* hydroxylated α-cristobalite SiO2(101) (single silanols, 4.9 OH/nm²), reaction In-O-H* + ZnEt2 → In-O-ZnEt* + C2H6 (next cycle's ligand exchange; following O-H* + InMe3 → O-InMe2* + CH4 and then O-InMe2* + H2O → O-InMe(OH)* + CH4 and then O-InMe(OH)* + H2O → O-In(OH)2* + CH4; the grafted In is bonded to one O and one OH of the surface), 1.63 nm² supercell: r2SCAN+rVV10 (remark: not checked against measurements; the starting surface has a lower form) reactant Ead (negative for exothermic adsorption) -0.78 eV